{"formula": "hexagonal close-packed Ti", "xc": "DFT-PBEsol", "e-ph resistivity at 300 K (I ∥ c) [micro-ohm cm]": 50.58, "electron-phonon interaction constant lambda": 0.651, "electron mean free path at 300 K [nm]": 2.528, "measured": "resistivity = 48 μΩ cm (hexagonal, single crystal, along c, 298 K), electron–phonon coupling constant = 0.38 (hcp)"}
{"formula": "NiAs-type PtSb", "xc": "DFT-r2SCAN", "remark": "doubtful", "e-ph resistivity at 300 K (I ∥ c) [micro-ohm cm]": 21.78, "electron-phonon interaction constant lambda": 0.661}